| crystal | symmetry | case | method | remark | isotropic ²⁹Si hyperfine coupling a [MHz] | axial ²⁹Si hyperfine coupling b (A∥ = a + 2b) [MHz] |
|---|---|---|---|---|---|---|
| diamond cubic Si | Fd-3m | C on Si's site next to a vacancy of Si, charge -1, spin 1/2, about Cs symmetry, nucleus: Si with 4 Si at 2.36 Å, 5.91 Å from the atom with the most spin, mean of 2 alike | hybrid DFT (HSE06) | the isotropic part lacks core polarization | -11.6 | -1.94 |
| 4H-SiC | - | F incorporated on the C sublattice next to a Si-site vacancy, 4H polytype, charge +2, spin 3/2, on the hexagonal site of Si and the quasi-cubic site of C, about Cs symmetry, nucleus: Si with 4 C at 1.85 to 1.90 Å, 1.85 Å from the atom with the most spin, mean of 2 alike, the lower in isotropic coupling's size of 2 such | r2SCAN on HSE06 geometries | a state with opposed spins is lower; not HSE06's ground state; the isotropic part lacks core polarization | 11.1 | 0.10 |